Formula & Space group & Theory & Remark & Formation energy referenced to the Pm$\bar{3}$m phases of RhAl and CuAl [meV atom⁻¹] \\
\hline
CuRhAl$_2$ & P4/mmm, tetragonal & r2SCAN+rVV10 & doubtful: it includes the strain energy of another functional's geometry & -23.27 \\